{"formula": "NbPSe", "sg": "Immm", "case": "r2SCAN structure, axes a < b < c", "xc": "HSE", "(ρ₀λ)_a, constant mean free path [×10⁻¹⁶ Ω m²]": 25.4, "product of bulk resistivity and electron mean free path for current along b, with constant mean free path [×10⁻¹⁶ Ω m²]": 22.9, "ρ₀λ product along c (constant mean free path approximation) [×10⁻¹⁶ Ω m²]": 60.0, "ratio λ/⟨σ⟩ of mean free path to direction-averaged conductivity (constant λ) [×10⁻¹⁶ Ω m²]": 30.1}
{"formula": "(10-10)-plane 180° domain wall of wz-Ga0.870B0.130N", "case": "IDB* boundary (zigzag), random-alloy model with 216 sites, one configuration only", "xc": "PBEsol on r2SCAN+rVV10 geometries", "remark": "not checked against measurements", "domain wall formation energy per unit area [mJ/m²]": 321, "average activation energy per unit wall area for moving a flat domain wall by one step [mJ/m²]": 592}